Crystal, Case, Functional, Remark, Result
α-cristobalite SiO2(101) slab with 4.9 single Si–OH groups per square nanometer of surface, "reaction In-O-H* + ZnEt2 → In-O-ZnEt* + C2H6 (next cycle's ligand exchange; following O-H* + InMe3 → O-InMe2* + CH4 and then O-InMe2* + H2O → O-InMe(OH)* + CH4 and then O-InMe(OH)* + H2O → O-In(OH)2* + CH4; the grafted In is bonded to one O and one OH of the surface), 1.63 nm² cell", HSE06-D3(BJ)//r2SCAN+rVV10, not checked against measurements; the starting surface has a lower form, E_ads before reaction (negative = bound) -0.76 eV
"Ge(100)-(2×1), with one H on each dimer atom", "reaction Ge-H* + BCl3 → Ge-Cl* + BHCl2 (ligand's swap with surface hydrogen), 1.28 nm² cell", r2SCAN+rVV10, not checked against measurements, "reactant adsorption energy (negative if bound) -0.29 eV; ΔE_rxn from the separated reactants to the separated products -0.07 eV; E(adsorbed products) − E(separated reactants), before desorption -0.36 eV; product desorption energy 0.29 eV"
Si(110) surface with its remaining dangling bonds terminated by H, "reaction SiH3CH3(g) → SiH2CH3* + H* (dissociative adsorption) at two top atoms that face each other across a trough (bare Si and bare Si), 1.25 nm² cell", r2SCAN+rVV10, not checked against measurements, reactant adsorption energy (negative if bound) -0.25 eV; energy change on going from the separated reactants to the product -2.40 eV